formula, system, theory, remark, "lowest unoccupied level of the slab (after the step, with any gaseous product gone, relative to vacuum) [eV]"
Si(100)-2×1 fully terminated by H–Si–Si–H dimers, "reaction Si-H* + SiMe3(NHSiMe3) → Si-SiMe3* + SiMe3(NH2) (ligand exchange on a hydrogen-ended surface), calculated in a cell of 1.18 square nanometers", r2SCAN+rVV10, "its k-points omit Γ, so the gap may be too wide", -3.25